{"formula": "CuAgSb", "sg": "F-43m", "xc": "DFT (PBEsol)", "theoretical density [g/cm3]": 8.160, "average nearest-neighbour interatomic distance [Å]": 2.686, "a-axis length [Å]": 6.203, "⟨d⟩ from the Cu site to its 4 NNs [Å]": 2.686}